Simulation summary

Sm7Cd6Si2 (space group Cmmm); the free ion's multiplets; μ_eff (free f ion, 300 K): 1.6 μB
orthorhombic HgBrCl (space group Cmc21); r2SCAN+rVV10; atomic volume: 29.5 Å³/atom
rhombohedral AuIrS2 (space group R-3m); vdW-DF3-opt2; computed VBM–CBM gap: 0.95 eV
trigonal LiPdCrF6 (space group P-31c); DFT (PBE); theoretical density: 4.29 g cm⁻³; signed distance to the hull of all other phases (positive above): 8 meV per atom; cohesive energy per atom: 4.05 eV per atom
Ta3N2 (space group P63/mcm); r2SCAN meta-GGA; formation enthalpy: -0.88 eV per atom
orthorhombic CaMnO2Cl (space group Cmcm); r2SCAN+U; magnetic moment per atom: 0.00 Bohr magnetons per atom
monoclinic Be2MnO3 (space group Cc); r2SCAN+U; formation enthalpy: -2.58 eV per atom
LiTaOCl4 (space group I-4); r2SCAN+rVV10; atomic volume: 20.7 Å³/atom
orthorhombic ThCoB4 (space group Cmmm); r2SCAN meta-GGA; theoretical density: 8.73 g cm⁻³; signed distance to the hull of all other phases (positive above): 123 meV per atom; cohesive energy per atom: 6.41 eV per atom; D(EF): 0.16 per eV per atom
orthorhombic Ti2TcO6 (space group Imm2); r2SCAN+U; theoretical density: 4.54 g cm⁻³; signed distance to the hull of all other phases (positive above): 61 meV per atom
monoclinic MnWI5 (space group C2/m); r2SCAN+U+rVV10; magnetic moment per atom: 0.00 Bohr magnetons per atom
tetragonal CaRhPdP2 (space group I-4m2); r2SCAN meta-GGA; computed VBM–CBM gap: 0.00 eV